At the PBE level, monoclinic CuNiS4 (space group P2_1/c) shows an E_f of -0.18 eV atom⁻¹.

At the PBE level, cubic La2Tb3Mg3 (space group Pn-3m) shows an E_f of -0.02 eV atom⁻¹.

At the r2SCAN+rVV10 level, trigonal LiV2F6 (space group P-31c) shows an E_f of -3.24 eV atom⁻¹.

According to r2SCAN, antiperovskite Dy3InN has an E_f of -1.19 eV atom⁻¹.

According to PBE, hexagonal Ta3BAs2 (space group P6_3/mmc) has an E_f of -0.64 eV atom⁻¹.

According to r2SCANh, triclinic SnSiO3(SeO4) (space group P1) has an E_f of -1.59 eV atom⁻¹.

At the r2SCAN+rVV10 level, monoclinic CuC4N3 (space group C2/m) shows an E_f of 0.50 eV atom⁻¹.

At the r2SCAN+rVV10 level, monoclinic Li4CuO2F3 (space group C2/m) shows an E_f of -2.41 eV atom⁻¹.

According to r2SCAN, MnBeB (space group Pnma) has an E_f of -0.34 eV atom⁻¹.

According to PBE, Ta4BTe (space group Cmcm) has an E_f of -0.35 eV atom⁻¹.

At the r2SCAN+U level, rhombohedral MgNiRe2O6 (space group R3) shows an E_f of -1.76 eV atom⁻¹.

According to r2SCAN+rVV10, orthorhombic TiOsS2I2 (space group Imm2) has an E_f of -0.74 eV atom⁻¹.